Heusler ScPd2In (Fm-3m), (110) surface, 4.6 Å film / rVV10 / surface energy σ: 1.2 J m⁻²
hexagonal Cs2NaAs (P63/mmc, No. 194) / r2SCAN / average volume per atom: 41 Å³ per atom
Cu3BiS4 (Pmn21), Sn substituting for Bi, 1 in 4 / HSE06 / density of electronic states g(E) within roughly 0.4 eV on either side of the Fermi level: 0.430 states/eV per atom
orthorhombic CdZnGeO4 (Cmcm, No. 63), neutral vacancy on the zinc sublattice, 28-atom supercell, elemental reference states / MACE-MPA-0+D3(BJ) (machine-learned potential) / formation energy: 5.3 eV